First-principles data

SrNiYTaO6 [F-43m] was studied in DFT-PBEsol, where its maximum spin magnetic moment on a single atom equals 1.590 μ_B.

Within PBEsol+SOC, ordered Mg1.5Zn0.5VO4 [R-3m] is found to have a maximum spin magnetic moment on a single atom of 0.967 μ_B and a magnitude of the largest atomic orbital magnetic moment of 0.023 μ_B.

Ca1 Mn1 O8 S1 Te1 [P3m1] (lattice parameters set to CaMgTeSO8 values) was studied in DD-r²SCANH, where its maximum spin magnetic moment on a single atom equals 4.614 μ_B.

FeVSb2O8F2 [P-1] (on the lattice of FeVP2O8F2) was studied in GAM, where its maximum spin magnetic moment on a single atom equals 3.130 μ_B.

Within r²SCAN+D3(BJ)-ATM, C10H2CuF12O4 [P-1] (P = 4 GPa) is found to have a maximum spin magnetic moment on a single atom of 0.660 μ_B.

K1 O3 Ru1 [P2_1/c] (ε_biax = -0.5% in the (001) plane) was studied in DFT (r2SCAN), where its maximum spin magnetic moment on a single atom equals 0.494 μ_B, its energy difference ΔE with respect to the unstrained lattice equals 0.159 meV/atom and its half-trace of the in-plane stress tensor (compression negative) equals -0.249 GPa.

EuHCl [P4/nmm] was studied in MVS, where its maximum spin magnetic moment on a single atom equals 6.625 μ_B.

iron(III) iodide (FeI3) [C2/m] was studied in rVV10, where its maximum spin magnetic moment on a single atom equals 1.038 μ_B.

Within hybrid DFT (HSE06), LaCuSb2O7Cl [P4/mmm] (at 3 GPa) is found to have a maximum spin magnetic moment on a single atom of 0.783 μ_B.

Within HSE12s, ordered CrSeCl0.5I0.5 [Pmm2] (ε_biax = +2% in the (001) plane) is found to have a maximum spin magnetic moment on a single atom of 3.218 μ_B.

Within TASK, Cd3 Mn1 S3 Se1 [Amm2] (ε_biax = +1% in the (001) plane) is found to have a maximum spin magnetic moment on a single atom of 4.447 μ_B.

Within SOGGA11, Al3 Fe1 Zr2 [P6_3/mmc] (remark: not the ground state; doubtful) is found to have a maximum spin magnetic moment on a single atom of 0.477 μ_B.